First-principles data

crystal  space group  method  modulus of elasticity in shear [GPa]  Young's modulus of elasticity [GPa]  Poisson ratio  crystal density [g/cm^3]  bulk modulus [GPa]  universal anisotropy
BiSc6Se5  C2/m  r²SCAN  43.8  112  0.27  5.63  82.0  1.5